DFT results

An In atom (bonded to 5 O; 3.14 Å from the defect) at an O vacancy (charge +2; the missing O was bonded to 1 In, 1 Ga and 1 Zn; nearest metals In at 2.6 Å, Zn at 2.7 Å, Zn at 2.8 Å, Ga at 2.9 Å and In at 3.1 Å) in melt-quenched amorphous InGaZnO4 (quench rate 270 K/ps) was studied in r2SCAN (remark: not checked against measurements; a learned potential made the glass; includes a lasting rearrangement of the glass; without the cell's charged background, about 0.2 eV higher per unit of positive charge; with the core hole its sign may differ), where its In 1s binding energy shift without final-state effects, relative to the In average in the defect-free film equals 0.10 eV and its defect-induced initial-state shift in the In 1s binding energy of the same atom equals 0.13 eV.